{"compound": "alpha-PtO2", "space_group": "P63mc", "method": "r2SCAN+rVV10", "atomization energy per atom with SOC [eV/atom]": 4.39}
{"compound": "RaGa2As2O7", "space_group": "R32", "method": "r²SCAN", "energy above the convex hull [meV/atom]": 0.0, "cohesion energy [eV/atom]": 4.74, "volumetric mass density [g/cm³]": 4.87, "DFT+SOC formation energy [eV/atom]": -2.004}
{"compound": "C12H12BrPS", "space_group": "P-1", "method": "r2SCAN+rVV10", "per-atom electron population of the occupied C(2p) states": 3.1, "per-atom electron population of the occupied H(1s) states": 0.7, "DOS-weighted average of E − E_VBM over occupied H 1s states [eV]": -5.40, "per-atom electron population of the occupied P(3p) states": 2.6, "per-atom electron population of the occupied S(3p) states": 4.7, "DOS-weighted average of E − E_VBM over occupied S 3p states [eV]": -1.21}
{"compound": "PdBiSb", "space_group": "P213", "method": "HSE06", "bandgap calculated with spin–orbit coupling (SOC) [eV]": 0.00}
{"compound": "ScHfPtCu", "space_group": "F-43m", "method": "r²SCAN", "minimum Hf–Pt interatomic distance [angstrom]": 2.83, "minimum Sc–Cu interatomic distance [angstrom]": 2.83, "minimum Sc–Pt interatomic distance [angstrom]": 2.83}
{"compound": "Y2SeS", "space_group": "R-3m", "method": "r²SCAN", "partial DOS of Y 4d states at EF per eV and Y atom": 0.56, "partial DOS of Se 4p states at EF per eV and Se atom": 0.065, "partial DOS of S 3p states at EF per eV and S atom": 0.042}
{"compound": "CaLa2RuO6", "space_group": "P21/c", "method": "r2SCAN shifted to the HSE06 gap", "static refractive index n(0)": 2.26, "electronic dielectric constant": 5.09, "n(589 nm)": 3.19, "static electronic birefringence": 0.116, "double refraction for 589 nm light": 0.639, "direct absorption onset at α = 1 μm⁻¹ [eV]": 1.99}
{"compound": "Ba2MnO3", "space_group": "C2/c", "method": "r2SCAN+U", "net spin moment [μB per atom]": 0.00}